First-principles data

diffusion of the interstitial Cu along the Σ9 (221)[1-10] symmetric tilt grain boundary in rock-salt TiN; RPBE (remark: not checked against measurements); segregation energy from the same defect in bulk TiN (negative if bound): -6.01 eV